Calculated properties

Q: What does HSE give for Fr2MoAgBr6 (Fm-3m)?
A: The lowest Γ-point phonon frequency excluding acoustic modes (imaginary reported as negative) is 28.64 cm-1.